First-principles data

C [Fd-3m], Mo on C's site, charge -1, spin 1/2, about D2d symmetry, nucleus: C with 4 C at 1.52 to 1.55 Å, 3.93 Å from the atom with the most spin, mean of 4 alike by PBEsol on HSE06 geometries -> ¹³C isotropic hyperfine parameter a_iso 3.77 MHz, ¹³C anisotropic hyperfine parameter b (A∥ = a + 2b) 0.74 MHz, spin density integrated over the atom's Voronoi cell 0.005 electrons